When triclinic C$_{18}$H$_{4}$Cl$_{4}$As$_{4}$S$_{4}$ (space group P$\bar{1}$, #2) (under 0.5 GPa pressure) is calculated with r²SCAN+D3(BJ), the length of lattice vector a is 7.017 Å, the unit-cell parameter b is 8.421 Å, the cell length c is 9.871 Å, the density is 2.519 g/cc, the average nearest-neighbor distance is 1.454 Å and the minimum distance from H to its nearest neighbors is 1.081 Å.